Simulation summary

At the HSE06 level, Hf substituting for Ca (next to 6 As and 6 Cu) in Ca3Cu2Ni2As4 (space group P-3m1) (1 in 9) shows a DOS within ~0.4 eV of E_F of 0.287 states/eV per atom. At the PET-OMAD-S (machine-learned potential) level, the neutral silicon vacancy (V_Si) in Ta5Ga2Si (space group Fmmm) (32-atom supercell, referenced to the pure elements) shows an E_form of 4.68 eV.